Simulation summary

YGeS [P4/nmm, No. 129] / DFT (PBEsol) / volume: 20.2 Å³ per atom
Cd<sub>2</sub>Hg<sub>2</sub>SSe<sub>3</sub> [Amm2, No. 38] / hybrid DFT (HSE06) / volume: 28.4 Å³ per atom
MgHfSb [Fmmm, No. 69] / PET-OMat-S (machine-learned potential) / volume: 23.2 Å³ per atom
Cs<sub>2</sub>HgBr [Cmcm, No. 63] / PET-MAD-S 1.6 (machine-learned potential) / volume: 50.8 Å³ per atom
PdGaF<sub>6</sub> [P-1, No. 2] / PET-MAD-S 1.6 (machine-learned potential) / volume: 12.1 Å³ per atom
NbMo6 [R-3m] / DFT (PBEsol) / volume: 15.6 Å³ per atom
Bi<sub>3</sub>Sb<sub>5</sub>O<sub>14</sub> [P1, No. 1] / DFT (r2SCAN) / volume: 15.4 Å³ per atom
Ag2TeI6 [R-3] / HSE06+D3 / volume: 36.7 Å³ per atom
ordered Mg<sub>0.5</sub>Cd<sub>0.5</sub>Te [Pmn2<sub>1</sub>, No. 31] / DFT (r2SCAN) / volume: 34.5 Å³ per atom
CoInSn [P4/mbm] / SevenNet-l3i5 (machine-learned potential) / volume: 18.6 Å³ per atom
CaCu<sub>6</sub>Ge<sub>2</sub> [P4/mmm, No. 123] / hybrid DFT (HSE06) / volume: 15.2 Å³ per atom
YAu8Al2 [C2/m] / DFT (PBEsol) / volume: 17.7 Å³ per atom